First-principles data

compound	symmetry	system	method	mean atomic volume [Å³/atom]
Co3PtCu	R3m	at 2.5 GPa	r2SCAN	12.0